DFT results

When hexagonal FeNiAs in P$\bar{6}$2m, no. 189 is calculated with LDA (remark: not the ground state), the net magnetic moment μ is 0.80 Bohr magnetons per atom.
We ran M08-SO on LiFeCl6 in P-1 (on the lattice of LiRuCl6) and found that its net magnetic moment μ is 0.00 Bohr magnetons per atom.
We ran LDA on CrCuTe4 in P2/m and found that its net magnetic moment μ is 0.43 Bohr magnetons per atom.
When trigonal Cu$_{3}$Co$_{4}$Ge$_{2}$ in P$\bar{3}$m1, no. 164 is calculated with PBEsol, the net magnetic moment μ is 0.20 Bohr magnetons per atom.
When rhombohedral Na$_{2}$CoSnI$_{6}$ in R3, no. 146 is calculated with PBEsol, the net magnetic moment μ is 0.24 Bohr magnetons per atom.
We ran WC on tetragonal W$_{3}$Fe$_{5}$ in P4/mmm, no. 123 and found that its net magnetic moment μ is 1.16 Bohr magnetons per atom.
When tetragonal Fr$_{2}$MoOCl$_{5}$ in I4mm, no. 107 is calculated with r2SCAN, the net magnetic moment μ is 0.11 Bohr magnetons per atom.
When tetragonal MgTaCo$_{2}$ in P4/mmm, no. 123 (+0.8% biaxial strain parallel to (001)) is calculated with r2SCAN+rVV10, the net magnetic moment μ is 0.32 Bohr magnetons per atom.